When CuAuBi3 (P2_1/m, No. 11) is calculated with r2SCAN (remark: doubtful), the mean density of states in a window of roughly ±0.2 eV centred on EF is 0.414 states/eV per atom. When BaAu2Si (Pmmn) is calculated with optB88-vdW, the mean density of states in a window of roughly ±0.2 eV centred on EF is 0.479 states/eV per atom. When W2NbSi6 (Fmmm) is calculated with r2SCAN+SOC, the mean density of states in a window of roughly ±0.2 eV centred on EF is 0.257 states/eV per atom. When BaAuIn3 (I4mm, No. 107) is calculated with MS0, the mean density of states in a window of roughly ±0.2 eV centred on EF is 0.383 states/eV per atom. When ScIrCu6 (Fm-3m, No. 225) is calculated with r2SCAN+SOC, the mean density of states in a window of roughly ±0.2 eV centred on EF is 0.433 states/eV per atom. We ran WC on SrAlO3 (Pm-3m, No. 221) and found that its mean density of states in a window of roughly ±0.2 eV centred on EF is 0.765 states/eV per atom. When TaMo8 (I4/mmm, No. 139) (applied [001]–[100] shear of +1.5%) is calculated with HSE06, the mean density of states in a window of roughly ±0.2 eV centred on EF is 0.392 states/eV per atom, the E_strain is 1.016 meV atom⁻¹ and the tangential stress is 1.498 GPa. When LaRu2Cu2C (P4/mmm) is calculated with r2SCAN, the mean density of states in a window of roughly ±0.2 eV centred on EF is 0.790 states/eV per atom. We ran HSE03 on Mg2Zr2Ag (I4/mmm, No. 139) and found that its mean density of states in a window of roughly ±0.2 eV centred on EF is 0.514 states/eV per atom. We ran LDA on AgAl4 (R-3m, No. 166) and found that its mean density of states in a window of roughly ±0.2 eV centred on EF is 0.352 states/eV per atom. When SnGe5 (P3m1) is calculated with LDA, the mean density of states in a window of roughly ±0.2 eV centred on EF is 0.060 states/eV per atom. We ran r2SCAN+rVV10+SOC on TiCuAl3 (P3m1, No. 156) and found that its mean density of states in a window of roughly ±0.2 eV centred on EF is 0.559 states/eV per atom.